Computed values

| Compound | Case | Functional | Remark | Adsorption energy with surface reaction, referenced to the gas-phase molecule (exothermic negative) [eV] |
|---|---|---|---|---|
| CF2 adsorbed on low-cristobalite SiO2(101) with a surface Si–CH3 density of 4.9 nm⁻² | coverage 0.61 per nm², reacted: CHF2 (with H from the surface, on C) | ωB97M-V//r²SCAN+rVV10 | not checked against measurements; other products may be lower | -2.63 |